HSE12s predicts that B2 RhIn has a density of states within about 0.4 eV of the Fermi level of 0.406 states/eV per atom. HSE06 predicts that Sn incorporated on the In sublattice in La₂Ag₄InGa₃ (P4̄m2) (1 in 4) (remark: doubtful: it includes the strain energy of another functional's geometry) has a substitution energy of -0.25 eV. PBEsol gives Mg substituting for V in ZnV2O4 (I41/amd) (1 in 8) a substitution energy of -1.30 eV. PBEsol gives CrRu₅Al₄ (P4/mmm) a density of states within about 0.2 eV of the Fermi level of 0.742 states/eV per atom, a spin polarisation near the Fermi level of 18.29 %, a shear modulus (Hill average) of 121.7 GPa, a Young's modulus (Hill average) of 310.6 GPa, an elastic constant C11 of 363.6 GPa and an elastic constant C12 of 162.3 GPa. PBEsol predicts that a (1 0 0)-oriented surface of Sc₄AsSe₃ (I4/mmm) (5.4 Å film) has a work function of 3.49 eV. PBEsol predicts that a neutral native In interstitial in RbHg₂InTe₄ (I222) (32-atom cell, from the pure elements) (remark: doubtful) has a defect formation energy of 0.42 eV. optB88-vdW predicts that a (001) film of Mg2Pd4Sn3 (about 9 Å thick ({0001} on the underlying hexagonal axes)) has a density of states within about 0.2 eV of the Fermi level of 0.660 states/eV per atom. HSE06 gives a (1 0 0)-oriented surface of BeAg₂SnS₄ (I4̄) (14.1 Å film) a calculated smallest direct gap of 2.478 eV. MS1 predicts that a 2D sheet of WMoS₂Se₂ (P2/m) (2 layers) has an ionization potential of 4.84 eV. HSE06 gives a (1 0 0)-oriented surface of PtAuCuIn (I4̄m2) (4.0 Å film) (remark: doubtful: it includes the strain energy of another functional's geometry) a surface energy of 1.14 J/m². r2SCAN+SOC gives a (1 0 0)-oriented surface of LaAu₂Ag₂ (I4/mmm) (6.0 Å film) a density of states within about 0.2 eV of the Fermi level of 0.499 states/eV per atom. SOGGA gives Pd₁₈Tl₂In₂₅ (R3m) (far pair) a density of states within about 0.4 eV of the Fermi level of 0.281 states/eV per atom. r²SCAN predicts that a (0 1 0)-oriented surface of Al₅NAs₄ (Cm) (5.8 Å film) has an electron affinity of 4.67 eV. PBEsol gives a neutral I-site vacancy (2-fold site) in a sheet of YI₃ (yttrium iodide) (32-atom cell) an ionization potential of 4.06 eV. r2SCAN+SOC predicts that a neutral Au-site vacancy (6-fold site) in La₃Au₈In₃ (C2/m) (28-atom cell, from the pure elements) (remark: doubtful: it includes the strain energy of another functional's geometry) has a defect formation energy of 1.12 eV. HSE06 predicts that Ge incorporated on the Al sublattice (site 3 of 4) in GaAl₄P₂As₃ (Cm) (1 in 12) has a calculated widest gap near the Fermi level of 1.791 eV and a calculated gap between filled and empty levels of 0.000 eV. PBEsol predicts that FeNb₂S₆ (C2/m) has a net moment of 0.24 μB per atom. PBEsol predicts that a (1 0 0)-oriented surface of MgAg₂SiS₄ (I4̄2m) (8.2 Å film) has an electron affinity of 4.90 eV. BEEF-vdW predicts that a neutral Rh antisite on the Ge site (5-fold site) in La₂Rh₄ZnGe₃ (P4̄m2) (30-atom cell, from the pure elements) (remark: doubtful: it includes the strain energy of another functional's geometry) has a defect formation energy of 1.71 eV. TM predicts that Co incorporated on the vanadium sublattice in ZrVN₂ (I4₁/amd) (1 in 8) (remark: not the ground state; doubtful: it includes the strain energy of another functional's geometry) has a substitution energy of 2.01 eV. r2SCAN+SOC predicts that the (100) surface of Mg2PtPd3 (Cmmm) (8.0 Å film) has a density of states within about 0.2 eV of the Fermi level of 0.582 states/eV per atom. HSE06 predicts that HfPt₉Sn₂ (P4/mmm) has a density of states within about 0.4 eV of the Fermi level of 0.229 states/eV per atom. PET-MAD-S 1.6 (machine-learned potential) predicts that ordered CdS₀.₂Te₀.₈ (C2/m) has a volume of 26.8 Å³ per atom. optB88-vdW predicts that the (110) surface of YAuAgAl (F-43m) (9.5 Å film) has a work function of 3.48 eV. SevenNet-0 (machine-learned potential) gives LaBiO₂Te (P2₁/m) an elastic Debye temperature of 206.4 K. MGGAC predicts that a (112̄0)-oriented surface of ordered Ba₀.₅Ca₀.₅S (P6₃/mmc) (10.4 Å film) has an ionization potential of 4.21 eV. r²SCAN gives a (112̄0)-oriented surface of SrLaAsS (R3m) (8.6 Å film) an ionization potential of 3.77 eV. vdW-DF3-opt2 predicts that V3Mo3Si2 (R32) has a density of states within about 0.2 eV of the Fermi level of 0.422 states/eV per atom. PBEsol gives the (100) surface of RbSnCl3 (P21/m) (5.5 Å film) a calculated band gap of 3.41 eV. MACE-MPA-0 (machine-learned potential) gives LaCoPdSb₂ (P4/nmm) an energy of formation of -0.75 eV per atom. HSE06 gives a (1 0 1)-oriented surface of Nb₅Al₃ (I4/mcm) (6.8 Å film) a work function of 4.35 eV. r²SCAN predicts that a (101̄0)-oriented surface of MgScGa (P6₃/mmc) (12.3 Å film) has a mean distance to the nearest neighbour of 2.804 Å, a distance between the film's outermost nuclei of 11.08 Å and a shortest distance between two atoms of 2.746 Å.